Simulation summary

Formula & Symmetry & System & Functional & Remark & Surface formation energy [J m⁻²] & experiment \\
\hline
Pd$_{3}$S$_{8}$ (palladium sulfide) & R$\bar{3}$, #148 & (21$\bar{3}$1) surface plane & r2SCAN & - & 0.39 & - \\
(1 0 1) cristobalite-type phosphorus oxynitride surface & I2$_{1}$2$_{1}$2$_{1}$, #24 & - & r2SCAN & - & 1.26 & - \\
silicon carbide (SiC) & Pnnm, #58 & (1 0 0) surface plane & r2SCAN & - & 2.34 & SiC (hexagonal, P63mc): mean surface energy 3 J/m² \\
(21$\bar{3}$1) intermetallic Na$_{3}$BaCa$_{3}$ surface & P$\bar{6}$m2, #187 & - & r2SCAN & - & 0.39 & - \\
(0 2 1) ordered Be$_{2}$Ge$_{0.5}$Si$_{0.5}$ surface & Cmmm, #65 & - & r2SCAN & perhaps lowered by a distortion & 0.40 & - \\
Ca3LaTa4C2N6 & R-3m & (01-12) surface & r2SCAN & - & 1.02 & - \\
FeSeS & P213 & (210) surface, no spin & r²SCAN+rVV10 & - & 1.54 & - \\
(2 1 0) ordered Cd$_{0.5}$Zn$_{0.5}$O surface & Pmc2$_{1}$, #26 & - & r2SCAN & perhaps lowered by a distortion & 1.02 & - \\
(0 0 1) intermetallic ScRh$_{2}$Ga$_{9}$ surface & I4/m, #87 & - & r2SCAN & - & 0.88 & - \\
(1 1 2) Ba$_{2}$CsFGeO$_{4}$ surface & I4/mcm, #140 & - & r2SCAN & - & 0.60 & - \\
Bi$_{3}$V$_{3}$O$_{11}$ (bismuth vanadium oxide) & R$\bar{3}$, #148 & (10$\bar{1}$1) surface plane & r2SCAN & perhaps lowered by a distortion & 0.59 & - \\
(1 2 1) CsCuO$_{3}$ surface & P2$_{1}$/c, #14 & - & r²SCAN+U & - & 0.17 & - \\
(1 1 4) BePt$_{6}$RhSiTi surface & Imm2, #44 & - & r2SCAN & - & 2.05 & - \\
(2 1 0) ordered Hf$_{1.5}$Zr$_{0.5}$NbAl surface & Pm, #6 & - & r2SCAN & - & 1.96 & - \\
(2 0 1) intermetallic Os$_{2}$TiAl surface & P4/mmm, #123 & - & r2SCAN & - & 3.15 & - \\
CsPrZnSeS2 & Cmcm & (010) surface & r²SCAN+rVV10 & - & 0.33 & - \\
(1 0 0) Mg$_{4}$N$_{12}$P$_{6}$Te surface & I$\bar{4}$3m, #217 & - & r2SCAN & - & 2.01 & - \\
Mg2RuO4 & Fd-3m & (310) surface & r2SCAN & perhaps lowered by a distortion & 1.03 & - \\
CuAl3SiAs4Se & P1 & (010) surface & r2SCAN & - & 0.79 & - \\
(10$\bar{1}$1) intermetallic Ca$_{2}$Cu$_{3}$Zn$_{8}$Al$_{6}$ surface & R$\bar{3}$m, #166 & - & PBEsol & - & 1.13 & - \\
NaCoPdO4 & Imma & (110) surface, no spin & r2SCAN & - & 1.26 & - \\
SrGa$_{2}$As$_{2}$ (strontium gallium arsenide) & P6$_{3}$/mmc, #194 & (10$\bar{1}$0) surface plane & r2SCAN & - & 0.68 & - \\
(1 0 1) Br$_{2}$ClI$_{3}$NbTl surface & P1, #1 & - & r²SCAN+rVV10 & may be polar & 0.18 & - \\
BiZnAlS$_{4}$ (bismuth zinc aluminum sulfide) & P4/nnc, #126 & (1 1 0) surface plane & r²SCAN+rVV10 & - & 0.45 & - \\